| formula | space group | system | functional | remark | result |
|---|---|---|---|---|---|
| MgAgP | P$\bar{6}$2m | - | PET-OMat-S (machine-learned potential) | without LO-TO splitting | highest Γ-point phonon frequency 281 cm^-1 |
| InSe | - | 2D form | DFT-PBEsol | - | ionization energy 6.00 eV |
| Ge | - | - | HSEsol | - | theoretical band-gap energy 0.29 eV |
| Li$_{5}$HfP$_{3}$ | C2/c | -2.4% equibiaxial strain in (001) | DFT-PBEsol | - | theoretical smallest direct gap 1.164 eV |